Calculated properties

Within r2SCAN+rVV10, thallium tantalum selenide (space group I4̄3m) is found to have a fraction of thallium s states at the valence band edge of 16 %.
Na₂FeScO₄ (space group P2/m) was studied in DFT-HSE06, where its calculated band gap equals 3.74 eV.